First-principles data

* tetragonal RuNiIr intermetallic in I4mm, at the lattice parameters of RuNiCu: r2SCAN resistivity–mean free path product in the basal plane 4.062 10⁻¹⁶ Ω m², ρλ along the c-axis 5.326 10⁻¹⁶ Ω m²
* In3AlAsP3 in Pmm2: HSE06 mean As–neighbor distance (4 nearest neighbors) 2.551 Å
* TiZn2Ir in P4/mmm: PBEsol theoretical band gap 0.00 eV
* tetragonal RhPt2Zn intermetallic in I-4m2: PET-OMat-S (machine-learned potential) ΔE_f -0.24 eV atom⁻¹